According to r²SCAN, LuZr₂As₃ (001) (Fmmm) (slab: large) has an adsorption energy of OH by r2SCAN of -1.17 eV.
At the r²SCAN level, the (103) surface of YbFe2Ge2 (I4/mmm) shows an adsorption energy of OH by r2SCAN of -0.90 eV, an adsorption energy of Cl by r2SCAN of -1.62 eV and an adsorption energy of Cl less that of OH by r2SCAN of -0.72 eV.